- Si, Al-Pt pair (Al_{Si}–Pt_{Si}), charge 0, spin 1/2, about C1 symmetry, nucleus: Pt with 3 Si at 2.34 to 2.35 Å and 1 Al at 2.44 Å, part of the defect, 2.35 Å from the atom with the most spin: PBEsol on HSE06 geometries Voronoi atomic spin population ρ 0.152 electrons